Calculated properties

Task: estimate the HSE06 on r2SCAN geometries result for an In atom (neighbours O at 2.14, 2.15, 2.26 and 2.26 Å; H at 2.23 Å; nearest metal Zn at 3.02 Å; 1.71 Å from the defect) with the most spin in its sphere at an O vacancy holding one H (charge 0; as H on metal; the missing O was bonded to 2 In, 1 Ga and 1 Zn; nearest metals In at 1.7 Å, Zn at 1.9 Å, Ga at 2.5 Å, In at 2.7 Å and Zn at 3.9 Å) in In-Ga-Zn oxide (amorphous, 1:2:1 metal atomic ratio) (remark: not checked against measurements; a learned potential made the glass; this method's Ga and In couplings were 30 to 70% too small in two measured radicals; the isotropic part lacks core polarization; this form is never the stable one in HSE06).
Answer: isotropic hyperfine interaction with the indium-115 nucleus 3245 MHz, weakest principal hyperfine coupling to the indium-115 nucleus 3174 MHz, ¹¹⁵In HFCC (intermediate-magnitude principal component) 3178 MHz and principal ¹¹⁵In hyperfine coupling constant of greatest magnitude 3383 MHz

Task: estimate the HSE06 hybrid DFT result for N on the O site in ordered Hf0.5Zr0.5O2 [Pc] (polar orthorhombic phase, Hf and Zr in alternate (001) planes, charge 0, spin 1/2, on the O site with 2 Hf and 1 Zr at a mean 2.11 Å, about C1 symmetry, nucleus: O with 2 Hf at 2.04 to 2.16 Å and 1 Zr at 2.15 Å, 2.67 Å from the atom with the most spin) (remark: this charge is never the stable one).
Answer: isotropic part of the ¹⁷O hyperfine tensor -15.1 MHz, oxygen-17 anisotropic hyperfine constant b, defined by A∥ = a + 2b -7.50 MHz, e²qQ/h for ¹⁷O 1.73 MHz, η_EFG 0.39, Voronoi atomic spin population ρ 0.043 electrons and s contribution to the site's PAW-sphere spin magnetisation 0.002 electrons

Task: estimate the r2SCAN molecular dynamics result for a recoiling Si atom in Si [Fd-3m] (bonded to 4 Si, 144-atom cell at 0 K, kicked along [-0.04 -0.73 1], 35° from pointing at a bonded neighbour, on a line that passes 0.6 Å from the Si atom 3.8 Å ahead, one trajectory after a recoil of 27.1 eV).
Answer: E_pot(t = 3.32 fs) − E_pot(perfect crystal) 1.47 eV, E_pot(t = 5.03 fs) − E_pot(perfect crystal) 3.38 eV, E_pot(t = 7.76 fs) − E_pot(perfect crystal) 6.86 eV, E_pot(t = 10.77 fs) − E_pot(perfect crystal) 7.76 eV, E_pot(t = 16.13 fs) − E_pot(perfect crystal) 6.36 eV and E_pot(t = 24.42 fs) − E_pot(perfect crystal) 11.09 eV

Q: What does ωB97M-V/SMD//B3LYP-D4 with no outer waters give for the aqueous conversion of [Ni(OH)3(H2O)3]⁻ (distorted octahedral, triplet) to [Ni(OH)3(H2O)2]⁻ (square pyramidal, triplet) (balanced by liquid water) (remark: not checked against measurements)?
A: The standard free energy change ΔG° at 25 °C is -4.9 kJ/mol.